Compound; Space group; System; Theory; Remark; Result
tungsten silicide (WSi2); I4/mmm; Cu diffusing by the vacancy mechanism, substitutional on the Si site, paired with V_Si; RPBE on r²SCAN geometries; "not checked against measurements; activation energies built on it missed their lab check"; "Em in the (001) plane 0.58 eV; upper limit on the migration energy for diffusion in all three dimensions 1.71 eV; energy of the highest solute–vacancy exchange transition state above the lowest-energy solute–vacancy pair 0.58 eV"
4H-SiC; P63mc; Ga migration by the vacancy mechanism, path: the lowest for long-range travel within one plane, on Si's site, paired with a vacancy of Si, charge -1; PBEsol; "the pair may not be bound; not checked against measurements"; Em 5.46 eV
titanium disilicide (TiSi2); Fddd; Zn diffusing interstitially, lattice constants ordered as a < b < c; PBEsol on r²SCAN geometries; not checked against measurements; "energy barrier for migration parallel to [110] 0.52 eV; 3D migration barrier 0.91 eV; dissolution energy of Zn at the rate-limiting saddle point (reference: bulk zinc) 3.38 eV"
tantalum mononitride (TaN); P-6m2; Co diffusing by the vacancy mechanism, substitutional on the N site, paired with V_N; r²SCAN; "not checked against measurements; a lower path may be missing; activation energies built on it missed their lab check"; "Em in the (001) plane 4.00 eV; energy of the highest solute–vacancy exchange transition state above the lowest-energy solute–vacancy pair 4.00 eV"
indium(III) phosphide (InP); -; Al diffusing interstitially, path: the lowest for long-range travel, charge +3; HSE06; -; Em 1.69 eV
the Si adatom on Si-terminated C40 VSi2(10-11); -; top atoms shifted to the lowest form found in the cut's own cell; PBEsol; "the same calculation in r2SCAN missed its lab check on pure metals' adatoms; uses lower magnetic states in which it wasn't relaxed; this form of the face wouldn't be stable in equilibrium"; Em∥, migration barrier in the [010] direction 0.68 eV
diffusion of the interstitial O along the Σ3 (112)[1-10] symmetric tilt grain boundary in L12 Al3Sc; -; -; RPBE; not checked against measurements; "barrier height for diffusive migration along [1-10] 1.11 eV; barrier height for diffusive migration along [11-1] 1.51 eV; lowest activation energy for migration along the boundary minus that in the bulk 0.59 eV; migration barrier in the easiest direction minus the bulk's, plus the segregation energy -0.45 eV"
Cu3Al; Pmmn; interstitial Cu, with the a axis shorter than b; r²SCAN; this method missed its lab check on diffusion in compounds; "activation energy for migration along [100] 0.10 eV; Qa (E_f + Em), stoichiometric crystal at 300 °C 3.34 eV; migration energy along the b axis 0.07 eV; total diffusion barrier along the b axis including defect formation, at stoichiometry and 300 °C 3.31 eV; migration barrier along c 0.19 eV; c-axis diffusion activation energy Q, E_f + Em, stoichiometric composition at 300 °C 3.44 eV"
iridium dioxide (IrO2); P4_2/mnm; Ru diffusing by the vacancy mechanism, substitutional on the Ir site, paired with V_Ir; r²SCAN; "not checked against measurements; a lower path may be missing; activation energies built on it missed their lab check"; "3D migration barrier 4.84 eV; energy of the highest solute–vacancy exchange transition state above the lowest-energy solute–vacancy pair 4.30 eV"
the Si adatom on Si/Ta-terminated CuAl2-type Ta2Si(101); -; ideal cut, lowest-energy termination; RPBE; "the same calculation in r2SCAN missed its lab check on pure metals' adatoms; this ideal face wouldn't be stable in equilibrium; the path runs obliquely to this direction"; "Em∥, migration barrier in the [-1-11] direction 2.05 eV; migration energy Em for motion across [-1-11] 2.05 eV"
Si adatom on Rh-terminated Pnma Rh2Si(100); -; non-reconstructed surface, lowest-γ termination; PBEsol; the same calculation in r2SCAN missed its lab check on pure metals' adatoms; "Em∥, migration barrier in the [010] direction 1.17 eV; total activation energy of diffusion (E_form + E_mig) in the [010] direction, stoichiometric crystal at 300 °C 2.46 eV; migration energy Em for motion across [010] 1.43 eV; diffusion activation energy Q = E_f + Em across [010], stoichiometric crystal at 300 °C 2.72 eV"
zirconium disilicide (ZrSi2); Cmcm; native Zr interstitial (Zr_i); RPBE; "the same calculation in r2SCAN missed its lab check on diffusion in compounds; a lower path may exist"; "activation energy for migration along [100] 0.65 eV; Qa (E_f + Em), stoichiometric crystal at 300 °C 6.45 eV; transition-state energy for migration along the a axis, referenced to the unreconstructed defect 0.65 eV; migration energy along the b axis 3.99 eV; total diffusion barrier along the b axis including defect formation, at stoichiometry and 300 °C 9.79 eV; ETS for migration along [010], with the unreconstructed defect as the energy zero 3.99 eV"
gallium(III) nitride (GaN); -; diffusion of Ga-site Ca via Ga vacancies, path: the lowest for long-range travel within one plane, charge -4; HSE06; "the pair may not be bound; not checked against measurements"; Em 2.25 eV
Ti5Si3; P63/mcm; Ti on Si's site paired with one Si vacancy; PBEsol; the same calculation in r2SCAN missed its lab check on diffusion in compounds; "migration barrier along c 2.26 eV; c-axis diffusion activation energy Q, E_f + Em, stoichiometric composition at 300 °C 5.55 eV; diffusion barrier along [001] with the lowest metastable state along the pathway as the energy zero 2.20 eV"
nickel disilicide (NiSi2); Fm-3m; O diffusing interstitially, path: the lowest for long-range travel; RPBE; not checked against measurements; "Em 0.83 eV; volume of migration, defined as +∂Em/∂p -2.5 Å³; rate of change of the diffusion barrier with equibiaxial tensile strain in the (001) plane, lowest value over orientations 1 meV/%; strain derivative of the migration barrier for biaxial strain in the (001) plane (tensile positive), maximum over orientations 18 meV/%; lowest (signed) strain coefficient of the migration energy among orientations, under uniaxial tension along [100] 0 meV/%; max. dE_m/dε over orientations (uniaxial stress ∥ [100], tensile ε > 0) 10 meV/%"
AlZr; Cmcm; native Al interstitial (Al_i); r²SCAN; this method missed its lab check on diffusion in compounds; "activation energy for migration along [100] 0.52 eV; Qa (E_f + Em), stoichiometric crystal at 300 °C 3.20 eV; migration energy along the b axis 1.69 eV; total diffusion barrier along the b axis including defect formation, at stoichiometry and 300 °C 4.37 eV; migration barrier along c 1.41 eV; c-axis diffusion activation energy Q, E_f + Em, stoichiometric composition at 300 °C 4.09 eV"